Calculated properties

| formula | symmetry | method | electrical resistivity at 300 K [μΩ cm] |
|---|---|---|---|
| V2TiTaN4 | #25 | PBEsol | 33.7 |
| Ga2PdY | #166 | PBEsol | 27.7 |
| Ru5PdSi4 | P4/mmm | PBEsol | 19.2 |
| ScAuAg2 | I4/mmm | PBEsol | 13.0 |